Q: What does DFT-PBEsol give for Ca$_3$S$_2$Se [Immm, no. 71]?
A: The bulk modulus is 58 GPa.

Q: What does DFT-PBEsol give for Sr$_2$SnSiGe [Pm, no. 6]?
A: The bulk modulus is 45 GPa.

Q: What does DFT-PBEsol give for TaNb$_3$C$_2$N$_2$ [P3m1, no. 156]?
A: The bulk modulus is 315 GPa.

Q: What does SevenNet-l3i5 (machine-learned potential) give for CaMgGa2 [Fm-3m]?
A: The bulk modulus is 51 GPa.

Q: What does HISS give for LiLa$_2$AuO$_2$Te$_2$ [P$\bar{4}$m2, no. 115]?
A: The bulk modulus is 67 GPa.

Q: What does PET-OMat-S (machine-learned potential) give for Lu$_3$MoO$_6$ [R$\bar{3}$, no. 148]?
A: The bulk modulus is 158 GPa.

Task: estimate the PET-OMat-S (machine-learned potential) result for TaV$_2$Mo$_5$ [I4/mmm, no. 139].
Answer: bulk modulus 227 GPa

Q: What does MACE-MPA-0 (machine-learned potential) give for BeZnSnPbAs₄ [I4̄]?
A: The bulk modulus is 59 GPa.